{"compound": "ordered Si0.5Ge0.5S2", "space_group": "Pc, No. 7", "system": "m/n superlattice, m = 2, n = 2", "method": "evGW0@r2SCAN", "calculated energy band gap [eV]": 4.60}
{"compound": "LaPrCu2O6", "space_group": "R32, No. 155", "system": "m/n superlattice, m = 1, n = 1", "method": "DFT (PBEsol)", "atomic volume [Å³/atom]": 11.2}
{"compound": "Sr2Au3Al4As", "space_group": "P-4m2", "method": "HSE06 hybrid DFT", "calculated energy band gap [eV]": 0.00}
{"compound": "Cu4TiGeS6", "space_group": "Cm, No. 8", "method": "DFT (PBEsol)", "enthalpy of formation [eV atom⁻¹]": -0.56}
{"compound": "Ti2CuZn3", "space_group": "R-3m, No. 166", "method": "HSE06 hybrid DFT", "calculated energy band gap [eV]": 0.00}
{"compound": "ScZr3P2", "space_group": "I4mm", "method": "DFT (PBEsol)", "enthalpy of formation [eV atom⁻¹]": -1.13}
{"compound": "Sr2AgMg", "space_group": "P21/m, No. 11", "method": "r2SCAN meta-GGA", "DOS within ~0.4 eV of E_F [states/eV per atom]": 0.757}
{"compound": "LaAgCdP2", "space_group": "P3m1, No. 156", "method": "WC", "electron effective mass [m_0]": 0.37}
{"compound": "Nb6CoRh", "space_group": "P-4m2", "system": "2 + 2 superlattice", "method": "HSE06 hybrid DFT", "atomic volume [Å³/atom]": 16.4}
{"compound": "Mo2RuPtSi2", "space_group": "Pmc21, No. 26", "system": "m/n superlattice, m = 1, n = 1", "method": "r2SCAN meta-GGA", "mean interatomic distance between platinum and its 4 nearest neighbouring atoms [angstrom]": 2.428}
{"compound": "SiGeS2Se2", "space_group": "C2/m", "system": "1 + 1 superlattice", "method": "rev-vdW-DF2", "atomic volume [Å³/atom]": 26.7}
{"compound": "BaSe2Te", "space_group": "P-421m", "method": "MACE-MPA-0 (machine-learned potential)", "atomic volume [Å³/atom]": 31.6}
{"compound": "YPd2SiP", "space_group": "I4mm, No. 107", "method": "DFT (PBEsol)", "enthalpy of formation [eV atom⁻¹]": -1.06}
{"compound": "TiNb2Cd", "space_group": "P42/mmc, No. 131", "method": "r2SCAN+D3(BJ)-ATM", "DOS within ~0.4 eV of E_F [states/eV per atom]": 1.171}
{"compound": "ordered Mg0.5Cd0.5Te", "space_group": "P-6m2, No. 187", "system": "m/n superlattice, m = 2, n = 2", "method": "HSE06 hybrid DFT", "calculated energy band gap [eV]": 0.46}
{"compound": "RbKH2S2O6", "space_group": "P-1, No. 2", "system": "m/n superlattice, m = 2, n = 2", "method": "revTPSS", "calculated energy band gap [eV]": 5.16}
{"compound": "LaGaTeSe", "space_group": "Pm, No. 6", "system": "m/n superlattice, m = 2, n = 2", "method": "r2SCAN meta-GGA", "nearest-neighbor distance averaged over Se atoms [angstrom]": 2.732, "nearest-neighbor distance averaged over Te atoms [angstrom]": 2.863}
{"compound": "Ba2MgCu3Sb4", "space_group": "P-4m2, No. 115", "method": "DFT (PBEsol)", "DOS within ~0.4 eV of E_F [states/eV per atom]": 0.195}
{"compound": "ordered YSn0.5Ge0.5", "space_group": "C2/m, No. 12", "system": "m/n superlattice, m = 2, n = 2", "method": "DFT (PBEsol)", "compression modulus [GPa]": 78}
{"compound": "LaGdTa2O8", "space_group": "P2, No. 3", "system": "m/n superlattice, m = 1, n = 1", "method": "DFT (PBEsol)", "ρ [g/cc]": 8.359, "mean distance to the closest neighbouring atom [angstrom]": 1.996, "unit-cell parameter a [angstrom]": 5.225, "unit-cell parameter b [angstrom]": 5.575, "cell length c [angstrom]": 5.401, "angle between the a and c axes of the conventional cell [deg]": 97.05}
{"compound": "Gd3GaO", "space_group": "Pm-3m", "method": "DFT (PBEsol)", "magnetic moment [μ_B/atom]": 4.21}
{"compound": "Hf2SiGeO8", "space_group": "P2/c", "system": "2 + 2 superlattice", "method": "DFT (PBEsol)", "atomic volume [Å³/atom]": 11.1}
{"compound": "ZrVCN", "space_group": "Pmma", "method": "DFT-LDA", "DOS within ~0.4 eV of E_F [states/eV per atom]": 0.528}
{"compound": "Sb2SSe2", "system": "2D form, bilayer, 180° twist, Se on top of Se", "method": "MGGAC", "CBM depth below vacuum [eV]": 4.68}
{"compound": "CuAgIn2Te4", "space_group": "Pm, No. 6", "system": "m/n superlattice, m = 1, n = 1", "method": "HSE06 hybrid DFT", "enthalpy of formation [eV atom⁻¹]": -0.36}
{"compound": "In3AsSb2", "space_group": "F222, No. 22", "method": "SOGGA", "remark": "doubtful: it includes the strain energy of another functional's geometry", "enthalpy of formation [eV atom⁻¹]": 0.01}
{"compound": "Nb6TeS", "space_group": "Pm-3", "system": "1 + 1 superlattice", "method": "r2SCAN meta-GGA", "atomic volume [Å³/atom]": 17.3}
{"compound": "NaYbSe2", "space_group": "P63/mmc", "method": "HSE06 hybrid DFT", "electron effective mass [m_0]": 0.50}
{"compound": "YLuBi2O8", "space_group": "C2, No. 5", "system": "m/n superlattice, m = 1, n = 1", "method": "HSE06 hybrid DFT", "calculated energy band gap [eV]": 2.40}
{"compound": "TiGeO4", "space_group": "I41/amd, No. 141", "method": "WC", "calculated energy band gap [eV]": 2.78}
{"compound": "Li3AgH4S4", "space_group": "P2", "method": "DFT (PBEsol)", "aggregate shear-wave velocity V_S [km s⁻¹]": 1.458, "θ_D from the mean sound velocity [K]": 197.0}
{"compound": "MgMoN2", "space_group": "P63/mmc", "method": "r2SCAN meta-GGA", "calculated energy band gap [eV]": 0.85}